Computed values

Calculations on interstitial C near the interface of SiO2 on the polar faces of 4H-SiC (0.9 Å into the amorphous SiO2 from interface 2, the C face, (000-1), of 4H-SiC against SiO2, bonded to 2 O + 1 Si at charge +1, bonded to 2 O + 2 Si at charge -2) with DFT-HSE06 (remark: one site in one model; one charge is only metastable; includes a wider rearrangement of the stack; the defect moves or rebonds away from this site; its depth differs with its charge; this method missed its lab check) yield an ε(0/-1) − E<sub>VBM</sub>, 4H-SiC of 3.39 eV, an E<sub>CBM</sub> − ε(0/-1) in 4H-SiC of -0.26 eV, an E(0/-1) − E<sub>V</sub>, with E<sub>V</sub> of amorphous SiO<sub>2</sub> of 5.70 eV and a thermodynamic transition level (0/-1), energy below the conduction band minimum of amorphous SiO<sub>2</sub> of 1.77 eV. Calculations on GaMe3 adsorbed on Si(111), with one Cl on each top Si atom (0.87 intact molecules per nm²) with r2SCAN+rVV10 yield a surface preparation energy (distortion to the adsorption geometry) of 0.00 eV, a ΔE<sub>def</sub> of the adsorbate of 0.01 eV, an adsorbate-surface interaction energy E<sub>int</sub> at the adsorbed geometry of -0.39 eV and a non-local van der Waals contribution to the adsorption energy of -0.25 eV. Calculations on an O atom (bonded to 3 In; 3.92 Å from the defect) at interstitial H (charge -1; as a hydroxyl; nearest metals Ga at 2.2 Å, Zn at 2.2 Å, Ga at 2.5 Å, Zn at 2.6 Å and In at 3.1 Å) in amorphous oxide with a metal composition of In:Ga:Zn = 4:2:3 with LAK on r2SCAN geometries (remark: such values missed their lab check; a learned potential made the glass; metals trap two of the electrons, and in HSE06 such forms are almost never as stable as charge +1; includes a lasting rearrangement of the glass) yield a ¹⁷O quadrupolar coupling constant C_Q of 4.86 MHz. Calculations on the reaction Ta((CH3)3CN)(N(CH3)2)2* → Ta((CH3)3CN)(N(CH3)2)* + N(CH3)2* on Si-terminated TaSi2(10-12) with rev-vdW-DF2 (remark: the barrier may be too low, as DFT didn't follow the whole path) yield a stretched Ta-N bond length in the TS geometry (bond breaking) of 3.00 Å, a magnitude of the TS imaginary frequency with the slab atoms held fixed of 16 cm^-1, a total net Bader charge of the adsorbed species in the TS geometry of -1.01 e and a change in forward activation energy on including zero-point energy of -0.02 eV. Calculations on interstitial oxygen in low-density amorphous InGaZnO<sub>4</sub> (4.75 g/cm³) (at a site where it rests at charge 0 as a peroxide ion, with O bonded to Zn at 2.01 Å, In at 2.25 Å, and O bonded to Ga at 1.90 Å, In at 2.27 Å, Fermi level at the conduction band minimum, against ½O2) with DFT-r2SCAN (remark: a learned potential made the glass; not checked against measurements, and a related check on crystals missed; one site in one model) yield a formation energy in charge state 0 of 0.55 eV and a formation energy in charge state -2 of -1.17 eV. With PBEsol on HSE06 geometries, we obtain for the Ge<sub>Ga</sub>–Va<sub>Ga</sub> center in wurtzite GaN (charge +1, spin 3/2, about C1 symmetry, nucleus: Ga with 4 N at 1.92 to 1.97 Å, 5.18 Å from the atom with the most spin) (remark: the ground state is unsure) a C<sub>Q</sub>(⁶⁹Ga) of -10.8 MHz and a Voronoi spin population of the atom of -0.002 electrons. With PBE0-D3(BJ), we obtain for the gas-phase reaction Mo(NtBu)2(NEt2)2 → Mo(NtBu)2(NEt2) + NEt2 (remark: not checked against measurements) a bond dissociation enthalpy at 298 K of 305.7 kJ mol⁻¹ and a ΔS(298 K, 1 bar) for the reaction of 220 J/(mol K). Calculations on polar orthorhombic (Pca21) Hf0.5Zr0.5O2 with B on 6.25% of the cation sites and compensating vacancies on 1.56% of the O sites (stress-free, one quasi-random Hf15Zr15B2O63 cell) with DFT-r2SCAN (remark: not checked against measurements) yield a ⟨ε<sub>∞</sub>⟩ of 4.70. With scalar-relativistic LDA, we obtain for an isolated neutral S–Ti atom pair (lowest electronic state found, head-on collision, vs. center-of-mass energy) (remark: not checked against measurements) a classical turning point at 1 eV of 1.516 Å, a classical turning point at 3 eV of 1.469 Å, a classical turning point at 10 eV of 1.354 Å, a classical turning point at 30 eV of 1.165 Å, a classical turning point at 100 eV of 0.918 Å and a classical turning point at 300 eV of 0.695 Å. Calculations on tetragonal Al<sub>2</sub>Ti (space group I4<sub>1</sub>/amd, tetragonal) (r²SCAN geometry) with r2SCAN + Boltzmann transport with a constant mean free path (remark: this method missed its lab check; the bands' parts of the mean Hall coefficient nearly cancel, so unequal scattering could change even its sign; so anisotropic that a polycrystal's value can lie far from the mean) yield an apparent carrier concentration from the magnitude of the mean Hall coefficient at 295 K of 4.08 ×10²² cm⁻³ and a Hall mobility per nm of mean free path at 295 K of 0.737 cm2/V·s. With DFT (LDA), we obtain for polar orthorhombic (Pca21) ZrO<sub>2</sub> with La on 6.25% of the cation sites and compensating vacancies on 1.56% of the O sites ((111) film with ε<sub>xx</sub> = ε<sub>yy</sub> = 0% in the film plane, one quasirandom Zr<sub>30</sub>La<sub>2</sub>O<sub>63</sub> supercell, monodomain, index 1 for the long axis, index 3 for the polarization direction relative to fluorite) (remark: not checked against measurements) an elastic tensor component C<sub>44</sub> of 81 GPa, an elastic tensor component C<sub>55</sub> of 80 GPa and an elastic tensor component C<sub>66</sub> of 110 GPa. Calculations on the gas-phase dissociation Si(OH)3(OEt) → Si(OH)2(OEt) + OH with r2SCAN-D4//ωB97X-D3(BJ) (remark: not checked against measurements) yield a ΔE<sub>diss</sub>(0 K) of 5.61 eV.